According to r2SCAN+U shifted to the HSE06 gap, monoclinic Fe5(PO4)2(P2O7)2 [P21, No. 4] has a refractive index at 589 nm (along b) of 1.82, a refractive index at 589 nm (at 6° from c) of 1.83 and a refractive index at 589 nm (nearly perpendicular to the bc plane) of 1.85.
At the DFT-r2SCAN level, orthorhombic YbPdZn [Pnma, No. 62] shows a states at the Fermi level of 0.67 per eV per atom.
At the DFT-r2SCAN level, rhombohedral Ca3LaRh8 [R3m, No. 160] shows an interband ε2 (3 eV) of 13 and an interband ε2 (5 eV) of 6.5.
According to DFT-HSE06, trigonal MnPtIrO6 [P-31c, No. 163] has a calculated gap of one spin of 3.84 eV.
At the DFT-r2SCAN level, trigonal K3CdZn2F9 [P-3m1, No. 164] shows a calculated band gap of 4.22 eV.
According to DFT-r2SCAN, orthorhombic La2IrAgZn4 [Amm2, No. 38] has a states at Fermi level with spin-orbit coupling of 0.50 per eV per atom.
According to DFT-r2SCAN, monoclinic VMoPd3 [C2/m, No. 12] has a plasma frequency of 2.60 eV, a rms Fermi velocity of 2.17 ×10⁵ m/s, a resistivity times mean free path of 17.6 ×10⁻¹⁶ Ω m², a lowest plasma frequency of 2.18 eV, a highest plasma frequency of 3.27 eV and a resistivity times mean free path along best axis of 12.1 ×10⁻¹⁶ Ω m².
At the DFT-r2SCAN level, orthorhombic CrBAsO [Pmc21, No. 26] shows a states at the Fermi level per eV per atom of its element (Cr 3d) of 0.25, a states at the Fermi level per eV per atom of its element (B 2p) of 0.033, a states at the Fermi level per eV per atom of its element (As 4s) of 0.032, a states at the Fermi level per eV per atom of its element (As 4p) of 0.16 and a states at the Fermi level per eV per atom of its element (O 2p) of 0.008.
At the DFT-r2SCAN level, the 193Ir Mössbauer spectrum of hexagonal La3NiIr2Zn3 [P-62m, No. 189] shows an isomer shift against Ir metal (Ir) of 2.42 mm/s.
According to DFT-r2SCAN, Mn2FeRu [F-43m] has a states at the Fermi level of 0.86 per eV per atom.
According to DFT-r2SCAN, triclinic Ni2PtSe4 [P-1, No. 2] has a reflectance (450 nm) of 48 %, a reflectance (550 nm) of 52 %, a reflectance (633 nm) of 53 % and a reflectance (650 nm) of 54 %.
According to DFT-r2SCAN, monoclinic Mg2Au2Al3 [C2/m, No. 12] has a resistivity times mean free path along worst axis of 18.2 ×10⁻¹⁶ Ω m².
At the DFT-r2SCAN level, tetragonal La2Ni4GeAs3 [P-4m2, No. 115] shows a states at the Fermi level per eV per atom of its element (As 4p) of 0.33.
At the DFT-r2SCAN level, monoclinic La2Pd6As [C2/m, No. 12] shows a states at the Fermi level of 0.70 per eV per atom.
According to r2SCAN+U, monoclinic Mg2MnSbO6 [P21/m, No. 11] has a nearest neighbours (Mn–O) of 1.92 Å, a nearest neighbours (Sb–O) of 1.94 Å and a nearest neighbours (Mg–O) of 2.00 Å.
At the DFT-r2SCAN level, orthorhombic MgIr6Al5 [Immm, No. 71] shows an elastic constant (C44) of 143 GPa, an elastic constant (C55) of 137 GPa and an elastic constant (C66) of 142 GPa.
According to DFT-r2SCAN, monoclinic PdAu8Zn2 [C2/m, No. 12] has an electrons per atom (filled shells, Pd 4d) of 9.5, a band centre from the Fermi level (filled shells, Pd 4d) of -2.23 eV, an electrons per atom (filled shells, Au 5d) of 9.8, a band centre from the Fermi level (filled shells, Au 5d) of -4.57 eV, an electrons per atom (filled shells, Zn 3d) of 10 and a band centre from the Fermi level (filled shells, Zn 3d) of -7.80 eV.
At the DFT-r2SCAN level, monoclinic ZnAl4O7 [C2/c, No. 15] shows a hydrostatic bulk modulus of 142 GPa.
At the DFT-r2SCAN level, Sr2RhCu6Zn [C2/m] shows a field gradient Vzz (Sr) of 2.74 ×10²¹ V/m², a field gradient's asymmetry (Sr) of 0.08, a quadrupole coupling size (Sr) of 20.2 MHz, a highest NQR line (Sr) of 3.37 MHz, a field gradient Vzz (Rh) of -7.81 ×10²¹ V/m² and a field gradient's asymmetry (Rh) of 0.05.
At the DFT-r2SCAN level, cubic Rh7Pd [Fm-3m, No. 225] shows an electrons per atom (filled shells, Rh 4d) of 8.1, a band centre from the Fermi level (filled shells, Rh 4d) of -2.99 eV, an electrons per atom (filled shells, Pd 4d) of 9.1 and a band centre from the Fermi level (filled shells, Pd 4d) of -3.76 eV.
At the DFT-r2SCAN level, tetragonal Ba2Ca4N [I4/mmm, No. 139] shows a resistivity times mean free path along worst axis of 495 ×10⁻¹⁶ Ω m².
At the r2SCAN+U shifted to the HSE06 gap level, orthorhombic Na2NiPdF8 [Cmmm, No. 65] shows a calculated onset above band gap of 0.07 eV, an onset of direct absorption at 10 per μm of 4.07 eV, a direct absorption at 589 nm of 0.00 per μm and an efficiency of an ideal solar cell 0.5 μm thick by direct absorption of 8.9 %.
At the r2SCAN+rVV10 level, C5H4BrCl2CuN [C2/c] shows a net moment of 0.00 μB/atom.
At the DFT-r2SCAN level, Sr2DyCu2GaO7 [Ima2] shows a nearest neighbours (Ga–O) of 1.83 Å, a nearest neighbours (Cu–O) of 1.92 Å, a nearest neighbours (Dy–O) of 2.36 Å and a nearest neighbours (Sr–O) of 2.45 Å.